Calculations on YScCu2Ga2 (P-3m1) (at 6 GPa) with HSE06 yield an average volume per atom of 17 Å³/atom.